LDA gives cubic RuRb₄S₄ (#215) (remark: doubtful: it includes the strain energy of another functional's geometry) an enthalpy of formation of -0.79 eV per atom.

LDA predicts that trigonal Mn₂CdSiO₆ (#164) (remark: not the ground state; doubtful: it includes the strain energy of another functional's geometry) has an enthalpy of formation of -1.73 eV per atom.